crystal & space group & case & functional & remark & result \\
\hline
electron-induced heterolytic cleavage SiH$_3$(NC$_4$H$_8$) → SiH$_2$(NC$_4$H$_8$)⁺ + H⁻ in the gas phase & - & ligand: pyrrolidino & B2GP-PLYP-D3(BJ)//ωB97X-D3(BJ) & not checked against measurements & thermodynamic threshold (T = 0 K) 9.24 eV \\
O adatom on Ru(0001) precovered with 9.8 O atoms per nm² & - & 1.02 nm² cell & r2SCAN+rVV10//rev-vdW-DF2 & the same calculation in rev-vdW-DF2 missed its lab check on clean surfaces & formation energy relative to H$_2$O(g) and H$_2$(g) 0.32 eV; coverage-induced change in adsorption energy from the clean surface (positive if weaker) 1.04 eV \\
beta-Ga$_2$O$_3$ & - & substitutional Mn impurity at the Ga site (MnGa), charge +1, spin 3/2, on the Ga site with 6 O at a mean 2.00 Å, about Cs symmetry, nucleus: Ga with 6 O at 1.92 to 2.13 Å, 3.1 Å from the atom with the most spin, mean of 2 alike & DD-PBE0 on HSE06 geometries & the isotropic part lacks core polarization & isotropic hyperfine parameter a(⁶⁹Ga) 11.0 MHz; dipolar hyperfine coupling T(⁶⁹Ga) (A∥ = A$_{iso}$ + 2T) 0.99 MHz \\
bare W(110) surface & - & tetrakis(dimethylamido)hafnium adsorbed on a full inhibitor layer of 2,2,6,6-tetramethyl-3,5-heptanedione (enol) (bound by Hthd → C11H19O2* + ½ H2; 1.3 per nm²), 1.48 nm² cell, gas at 10 Pa & transition-state theory on r2SCAN+rVV10 & not checked against measurements; with estimated vibrations & log10(θ) at adsorption-desorption equilibrium for the intact molecule, 250 °C, reactions ignored -7.2 \\
baddeleyite (ZrO$_2$) & - & vacancy-C pair (VO–CO), charge 0, on the O site with 3 Zr at 2.05 to 2.16 Å and the O site with 4 Zr at 2.15 to 2.27 Å, atom: O with 4 Zr at 2.05 to 2.31 Å, 4.1 Å from the defect & HSE06 ΔSCF on r2SCAN geometries & such values missed their lab check & oxygen 1s core-electron binding energy minus its value at the same site in the defect-free lattice 0.37 eV; ΔE$_B$(O 1s) relative to the perfect-crystal O site average 0.62 eV \\
amorphous phase of In-Ga-Zn-O with 5:1:6 cation stoichiometry & - & O atom (neighbours Zn at 2.02 Å (which has 4 O), Zn at 2.03 Å (4 O), In at 2.21 Å (6 O), In at 2.31 Å (5 O); 3.19 Å from the defect) at an O vacancy (charge +1; the missing O was bonded to 2 In and 2 Zn; nearest metals In at 2.0 Å, Zn at 2.0 Å, In at 2.5 Å, Zn at 2.7 Å and Zn at 3.1 Å) & HSE06 on r2SCAN geometries & not checked against measurements; a learned potential made the glass; it may ionize in a larger cell; this form is never the stable one in HSE06 & ¹⁷O isotropic hfcc -63.3 MHz; ¹⁷O hyperfine coupling A$_{xx}$ (smallest-magnitude principal value) -57.3 MHz; principal ¹⁷O hyperfine coupling constant of intermediate magnitude -57.5 MHz; principal ¹⁷O hyperfine coupling constant of largest magnitude -75.1 MHz \\
amorphous HfO$_2$ with 6.7 OH/nm² & - & reaction O-H* + Ru(tmm)(CO)3 → O-Ru(CO)3(tmm·H)* (Ru(tmm)(CO)3 = tricarbonyl(trimethylenemethane)ruthenium) at a full inhibitor layer of (dimethylamino)trimethylsilane (bound by SiMe3(NMe2) + H* → SiC3H9* + C2H7N; 2.5 per nm²), 1.19 nm² cell & optB88-vdW//r2SCAN+rVV10 & not checked against measurements; one patch of a glass that a learned potential made & reaction energy with the products still adsorbed, referenced to the separated reactants 0.33 eV \\
amorphous Si$_3$N$_4$ film surface with NH$_2$ and NH site densities of 4.3 and 4.3 nm⁻², respectively & - & reaction [C5H7O2]* + MoO2Cl2 → Cl* + [C5H7O2]MoO2Cl at a full inhibitor layer of acetylacetone (enol) (bound by Hacac + NH2* → C5H7O2* + NH3; 3.4 per nm²), less one molecule per cell,, 1.16 nm² cell, gas at 10 Pa & transition-state theory on rev-vdW-DF2//r2SCAN+rVV10 & not checked against measurements; its edge-sharing tetrahedra may be unusually reactive; one patch of a glass that a learned potential made; the slab has a lower form; with estimated vibrations & log10 of the site-normalised net rate (s⁻¹) at 250 °C, parallel reactions not considered -18.2; log10 of the site-normalised net rate (s⁻¹) at 400 °C, parallel reactions not considered -14.5; log10 of the site-normalised net rate (s⁻¹) at 550 °C, parallel reactions not considered -12.0 \\
amorphous Ga-Zn mixed oxide with a molar Ga-to-Zn ratio of 1:2 & - & H atom (neighbours Ga at 1.55 Å (which has 3 O); nearest O at 2.77 and 2.81 Å) at an O vacancy holding one H (charge -1; as H on metal; the missing O was bonded to 2 Ga and 2 Zn; nearest metals Ga at 1.8 Å, Zn at 2.6 Å, Zn at 2.8 Å, Zn at 3.3 Å and Zn at 3.4 Å) & HSE06 on r2SCAN geometries & such values missed their lab check, which had only other elements; a learned potential made the glass; metals trap two of the electrons, and in HSE06 such forms are almost never as stable as charge +1; includes a lasting rearrangement of the glass & ²H NMR quadrupolar coupling parameter C_Q 0.081 MHz; asymmetry parameter η of the electric field gradient tensor 0.05 \\
Ge–H oxidation reaction of GeH(GeH$_3$)$_2$-H (a model cluster for germanium) with the HO$_2$⁻ ion in aqueous solution & - & 1 further explicit water, etchant at 1 mol/L, one-step oxidation & B3LYP-D4/C-PCM & this method missed its lab check; with so few waters the separated reactants lie too high, so the etchant seems too reactive; ωB97M-V's barriers for Ge and SiGe are far above those from measured etch rates & Gibbs free energy rise ΔG (25 °C, between the two barrier-defining points of ωB97M-V) 102.7 kJ/mol \\
Ga-substituted wurtzite Al$_{0.75}$Sc$_{0.25}$N (16.7% cation-site substitution) & - & (0001) film at -1% biaxial strain, one quasi-random Al28Sc12Ga8N48 cell & PBEsol & the same calculation in r2SCAN+rVV10 missed its lab check & ε$_∞$ perpendicular to c 5.38; high-frequency dielectric constant parallel to the c axis 5.63 \\
the reaction RuH2(PF3)4(g) + Al(CH3)3(g) + 1/2 H2(g) → RuAl(s) + 4 PF3(g) + 3 CH4(g) & - & - & r2SCAN+rVV10//rev-vdW-DF2 & this method missed its lab check, putting depositions too far uphill & electronic energy change of the reaction, ΔE -0.39 eV; reaction free energy at 200 °C with each gas at 1 bar -3.29 eV; reaction free energy at 300 °C with each gas at 1 bar -3.88 eV; reaction free energy at 400 °C with each gas at 1 bar -4.46 eV \\
Co + Hf system (two neutral atoms in free space) & - & lowest electronic state found & scalar-relativistic r2SCAN & - & highest occupied molecular orbital (HOMO) energy at r = 0.7 Å -3.68 eV; highest occupied molecular orbital (HOMO) energy at r = 0.8 Å -3.69 eV; highest occupied molecular orbital (HOMO) energy at r = 0.9 Å -3.52 eV; highest occupied molecular orbital (HOMO) energy at r = 1 Å -3.44 eV; highest occupied molecular orbital (HOMO) energy at r = 1.1 Å -3.36 eV; highest occupied molecular orbital (HOMO) energy at r = 1.2 Å -3.25 eV \\
(101) surface of α-cristobalite SiO$_2$ bearing 2.4 trimethylsiloxy and 2.4 OH groups per square nanometer & - & O atom (in O2; bonded to O, and to C of the surface; accepting an H bond from O) of reacted O2 (turned into CH3O2 (with CH3 from the slab, on Si)), coverage 0.61 per nm² & r2SCAN ΔSCF on r2SCAN+rVV10 geometries & not checked against measurements; one of several forms of this termination; other products may be lower & initial-state component of the O 1s binding energy shift with respect to O coordinated by 2 H atoms in gaseous H$_2$O 2.11 eV \\
Rh & Fm-3m & free-standing 0.67 nm thick (110) film, 5 atomic layers, 300 K, current along [1-10] & r²SCAN & not checked against measurements; magnetic here, unlike the bulk, perhaps spuriously; functionals differ widely on its moments & ballistic-limit G/W 13.4 G₀/nm; area-specific ballistic conductance G$_{bal}$/A 1.55 ×10¹⁵ S/m²; ratio of ballistic conductance per cross-sectional area to that of the bulk 0.668; conductivity normalised by its bulk value at the same constant τ 0.605; majority-spin ballistic conductance fraction G$_{maj}$/(G$_{maj}$ + G$_{min}$) 56 % \\
α-CaF$_2$ & - & substitutional Li impurity at the Ca site (LiCa) & DD-RSH-CAM & the carriers may be the host's own; a charge may not be stable; the host's gap may be too wide; this method missed its lab check & (0/+) charge transition level above the VBM 3.37 eV; donor ionization energy (0/+) 9.98 eV \\